crystal, symmetry, case, theory, remark, DOS near EF (about ±0.2 eV) [states/eV per atom]
YScPd2, P4/mmm, "(110) surface plane, 7.1-Å-thick slab", DFT-LDA, doubtful, 0.603